Computed values

Task: estimate the r²SCAN result for V4Ni2Rh3 (C2/m).
Answer: formation energy per atom -0.29 eV per atom

Q: What does r²SCAN+U give for triclinic KCoCrF6 (P-1, triclinic)?
A: The formation energy per atom is -2.84 eV per atom.

Q: What does r²SCAN+rVV10 give for orthorhombic Ca2SnSe3 (Immm, orthorhombic)?
A: The formation energy per atom is -1.68 eV per atom.

Q: What does r²SCAN give for rhombohedral Sc2Mn2Co15 (R-3m, rhombohedral)?
A: The formation energy per atom is -0.11 eV per atom.

Q: What does r²SCAN give for hexagonal Hf3In3Al2 (P-62m, hexagonal)?
A: The formation energy per atom is -0.27 eV per atom.

Task: estimate the r²SCAN+rVV10 result for monoclinic K3Dy2HoS6 (C2/m, monoclinic).
Answer: formation energy per atom -2.21 eV per atom

Task: estimate the r²SCAN+rVV10 result for LiCu2TaSe4 (P-42m).
Answer: formation energy per atom -0.75 eV per atom

Q: What does r²SCAN+U give for monoclinic Li2CrCl4 (C2/m, monoclinic)?
A: The formation energy per atom is -1.75 eV per atom.

Task: estimate the r²SCAN result for orthorhombic CaPd5Sb2 (Immm, orthorhombic).
Answer: formation energy per atom -0.56 eV per atom

Q: What does r²SCAN give for SrCa3Mg (Pm-3m)?
A: The formation energy per atom is 0.04 eV per atom.

Task: estimate the r²SCAN result for tetragonal LiThBiS (P4/nmm, tetragonal).
Answer: formation energy per atom -1.32 eV per atom

Task: estimate the r²SCAN+rVV10 result for rhombohedral La7PtCl12 (R-3, rhombohedral).
Answer: formation energy per atom -2.37 eV per atom

Q: What does r²SCAN give for monoclinic NiZn8Ga2 (C2/m, monoclinic)?
A: The formation energy per atom is -0.01 eV per atom.

Task: estimate the r²SCAN result for monoclinic Pd2VTe4 (C2/m, monoclinic).
Answer: formation energy per atom -0.39 eV per atom

Task: estimate the r²SCAN+U result for monoclinic K2TlCeBr6 (P2_1/c, monoclinic).
Answer: formation energy per atom -1.90 eV per atom

Q: What does r²SCAN give for Co2IrPd (R-3m)?
A: The formation energy per atom is 0.08 eV per atom.

Task: estimate the r²SCAN result for hexagonal Nb4AgGaC2 (P-6m2, hexagonal).
Answer: formation energy per atom -0.44 eV per atom

Task: estimate the r²SCAN+rVV10 result for orthorhombic SbTe2 (Cmce, orthorhombic).
Answer: formation energy per atom -0.04 eV per atom

Task: estimate the r²SCAN result for rhombohedral CeTi4S8 (R-3m, rhombohedral).
Answer: formation energy per atom -1.75 eV per atom

Q: What does r²SCAN give for Ba2NpF8 (C2/m)?
A: The formation energy per atom is -4.14 eV per atom.

Q: What does r²SCAN+U give for AcNiReO6 (P312)?
A: The formation energy per atom is -2.31 eV per atom.

Q: What does r²SCAN give for tetragonal MnNi6Ge (P4/mmm, tetragonal)?
A: The formation energy per atom is -0.20 eV per atom.

Task: estimate the r²SCAN result for BaPt3P (P4/nmm).
Answer: formation energy per atom -0.86 eV per atom

Task: estimate the r²SCAN result for monoclinic Sc2NiGeSi (C2/m, monoclinic).
Answer: formation energy per atom -0.90 eV per atom

Task: estimate the r²SCAN+rVV10 result for trigonal ordered Rb0.5Na0.5CdSb (P-3m1, trigonal).
Answer: formation energy per atom -0.45 eV per atom

Task: estimate the r²SCAN result for triclinic Ba2Ir7O18 (P-1, triclinic).
Answer: formation energy per atom -1.27 eV per atom

Q: What does r²SCAN give for orthorhombic MgAgAl (Imma, orthorhombic)?
A: The formation energy per atom is -0.14 eV per atom.

Q: What does r²SCAN give for trigonal Fe7GaAl4 (P-3m1, trigonal)?
A: The formation energy per atom is -0.17 eV per atom.

Q: What does r²SCAN give for CoIr2Ga3 (P4/mmm)?
A: The formation energy per atom is -0.36 eV per atom.

Q: What does r²SCAN give for trigonal HfPdPt (P-3m1, trigonal)?
A: The formation energy per atom is -0.99 eV per atom.

Task: estimate the r²SCAN+U result for cubic Ra2CoReO6 (Fm-3m, cubic).
Answer: formation energy per atom -2.33 eV per atom

Q: What does r²SCAN give for FeCo (Cmmm)?
A: The formation energy per atom is -0.15 eV per atom.